Computed values

HISS run on ordered Mg0.4Zn0.6S0.2Se0.8 (R3m, no. 160), (11-20) slab, 4.0 Å thin film finished: calculated minimum direct band gap = 3.787 eV
DFT-HSE06 run on AgAuCu2 (Pmmm, no. 47), neutral silver-on-copper antisite, 32-atom simulation cell finished: density of states N(E) averaged over approximately EF ± 0.4 eV = 0.220 states/eV per atom
DFT (LDA) run on N2SbU2 (P-3m1, no. 164), (11-20) slab, 3.8 Å thin film finished: work function = 3.6 eV
DFT-r2SCAN run on Au2Ga2Sr (Cmme, no. 67), substitutional aluminum on the gallium site (5-fold site), 1 out of 12 finished: ΔE_sub = -0.2 eV